| compound | symmetry | system | theory | remark | result |
|---|---|---|---|---|---|
| Zn3In2 | No. 166 | - | PBE | - | density of states within about 0.2 eV of the Fermi level 0.312 states/eV per atom; Drude plasma energy (mean over directions) 7.642 eV; Drude plasma energy (in the basal plane) 7.892 eV; Drude plasma energy (along c) 7.116 eV; resistivity times mean free path, ρλ (mean over directions) 10.63 10⁻¹⁶ Ω m²; resistivity times mean free path, ρλ (in the basal plane) 10.34 10⁻¹⁶ Ω m² |
| ZrNb2C3 | No. 164 | - | revPBE | - | density of states within about 0.2 eV of the Fermi level 0.305 states/eV per atom |
| Ni2AuSn | No. 63 | under biaxial strain of +2.4% in the (001) plane | PBE | - | density of states within about 0.2 eV of the Fermi level 0.554 states/eV per atom |
| ordered InP0.5Sb0.5 | No. 156 | under biaxial strain of -1% in the (0001) plane | PBE+D3 | - | density of states within about 0.2 eV of the Fermi level 0.047 states/eV per atom |
| Ta2NbSi6 | No. 21 | - | rSCAN | - | density of states within about 0.2 eV of the Fermi level 0.357 states/eV per atom |
| Sc2FeAlO6 | No. 12 | - | WC | - | density of states within about 0.2 eV of the Fermi level 0.260 states/eV per atom; spin polarisation near the Fermi level -64.20 % |
| SrCaNb2O6 | No. 225 | with the lattice vectors of SrCaTi2O6 | PBEsol | - | density of states within about 0.2 eV of the Fermi level 0.200 states/eV per atom |
| Al2Cu | P-3m1 | +1% biaxial strain in the (0001) plane | PBE | - | density of states within about 0.2 eV of the Fermi level 0.232 states/eV per atom; mean Fermi velocity 10.23 10⁵ m/s |
| PbSi3C2Ge2 | Cm | - | MS2 | - | density of states within about 0.2 eV of the Fermi level 0.248 states/eV per atom |
| D03 Cu3Al | - | - | PBE+SOC | - | density of states within about 0.2 eV of the Fermi level 0.260 states/eV per atom; mean Fermi velocity 11.82 10⁵ m/s |
| RuNiAl2 | No. 123 | - | RPBE | - | density of states within about 0.2 eV of the Fermi level 0.360 states/eV per atom; mean Fermi velocity 5.186 10⁵ m/s |
| Ru3Ge | Pm-3m | on the lattice of Fe3Ge | LDA | - | density of states within about 0.2 eV of the Fermi level 1.275 states/eV per atom; mean Fermi velocity 3.338 10⁵ m/s |
| Ni2PdIn3 | No. 65 | under biaxial strain of +2% in the (001) plane | WC | - | density of states within about 0.2 eV of the Fermi level 0.539 states/eV per atom; energy relative to the unstrained cell 10.79 meV/atom; mean in-plane stress, positive in tension 4.262 GPa |
| GeSiCSn | R3m | - | PBE | - | density of states within about 0.2 eV of the Fermi level 0.206 states/eV per atom |
| SrMn2SbBi | P3m1 | - | LDA | doubtful | density of states within about 0.2 eV of the Fermi level 0.477 states/eV per atom |
| Pb3Si5 | No. 38 | strained +2.4% in shear between [001] and [010] | LDA | - | density of states within about 0.2 eV of the Fermi level 0.261 states/eV per atom |